First-principles data

According to r2SCAN+rVV10, cubic BaNbO3 (111) on rhombohedral Ga2O3 (0001) has a shortest distance across of 1.91 Å and an interface dipole of 0.77 eV.
According to r2SCAN+rVV10, CsCl-type TmTl (110) on monoclinic Sc2Si2O7 (110) has a shortest distance across of 2.17 Å and an interface dipole of 0.58 eV.
According to r2SCAN+rVV10, I4/mcm W2B(001) on Fd-3m C(100) has a shortest distance across of 2.11 Å.
According to r2SCAN+rVV10, cubic TiN (100) on orthorhombic SrZrO3 (010) has a shortest distance across of 2.11 Å and an interface dipole of 0.30 eV.
At the r2SCAN+rVV10 level, fcc Pt (100) on SiC (100) [F-43m] shows a shortest distance across of 1.98 Å and an interface dipole of -0.73 eV.
At the r2SCAN+rVV10 level, orthorhombic CrB (111) on rhombohedral NaTmS2 (0001) shows a shortest distance across of 2.62 Å and an interface dipole of 1.89 eV.
According to r2SCAN+rVV10, R3m NiS(10-11) on R-3m RbPrSe2(10-14) has a shortest distance across of 2.36 Å and an interface dipole of 1.68 eV.
According to r2SCAN+rVV10, Fm-3m ZrN(100) on I-42m Cu2HgGeS4(110) has a shortest distance across of 2.00 Å and an interface dipole of -3.36 eV.